First-principles data

When an O atom (in C4H15HfN2O3Si; bonded to Si and Hf; accepting an H bond from O) of the adsorbed product of the step Hf-O-H* + SiH(NMe2)3 → Hf-O-SiH(NMe2)2* + HNMe2 (earlier: HfCl4 binds at O-H and loses Cl as HCl, then H2O replaces the grafted group's Cl with OH, releasing HCl (three times)) on (101) face of alpha-cristobalite SiO2 carrying 4.9 hydroxyls per square nanometre as single silanols (coverage 0.61 per nm²) is calculated with PBEsol ΔSCF on r2SCAN+rVV10 geometries (remark: its lab check passed, but had no case like this; the product may have lower forms), the O 1s BE (vs. E_vac of the adsorbate-free surface, one-point calibration to experiment) is 536.85 eV and the EB(O 1s) − EB(substrate O 1s) is -1.10 eV.